{"formula": "PbSrTiZrO₆", "sg": "F4̄3m, No. 216", "xc": "PBE", "remark": "doubtful: it includes the strain energy of another functional's geometry", "formation energy [eV/atom]": -2.77}
{"formula": "AuLi2AsO4", "sg": "P-42m", "xc": "SevenNet-l3i5 (machine-learned potential)", "lowest optical phonon at the zone centre (negative if imaginary) [cm⁻¹]": -59.52}
{"formula": "Mo2NiAl", "sg": "Fm-3m", "case": "at 6 GPa", "xc": "PBEsol", "volume [Å³/atom]": 13.5}
{"formula": "Li₂ScTa", "sg": "Pmm2, No. 25", "xc": "PET-MAD-S 1.6 (machine-learned potential)", "volume [Å³/atom]": 18.9}
{"formula": "NbWMo₂Si₈", "sg": "I4̄m2, No. 119", "xc": "PET-OMAD-S (machine-learned potential)", "bulk modulus [GPa]": 194}
{"formula": "PtNi3SiGe3", "sg": "Pm", "xc": "WC", "density of states within about 0.2 eV of the Fermi level [states/eV per atom]": 0.302}
{"formula": "ordered Hf₀.₂Zr₀.₄Ti₀.₄N", "sg": "R3m, No. 160", "case": "-1.5% equibiaxial strain in (0001)", "xc": "MACE-MPA-0 (machine-learned potential)", "energy relative to the unstrained cell [meV/atom]": 7.115, "mean in-plane stress, positive in tension [GPa]": -6.939}
{"formula": "As₂S₃", "sg": "P1̄, No. 2", "xc": "PBE+D3(BJ)", "longest distance from S to its first shell of neighbours [Å]": 2.304}
{"formula": "TiGeSiO₆", "sg": "P2, No. 3", "case": "-2% equibiaxial strain in (001)", "xc": "r2SCAN", "volume [Å³/atom]": 16.3}
{"formula": "InGaBN₃", "sg": "P3m1, No. 156", "xc": "PET-OMAD-S (machine-learned potential)", "lowest optical phonon at the zone centre (negative if imaginary) [cm⁻¹]": 79.07}
{"formula": "In₂MoO₆", "sg": "P4₂/mnm, No. 136", "xc": "PBE", "lowest optical phonon at the zone centre (negative if imaginary) [cm⁻¹]": 53.40}
{"formula": "Ba3SiO", "sg": "Pm-3m", "xc": "PBE", "volume [Å³/atom]": 31.5}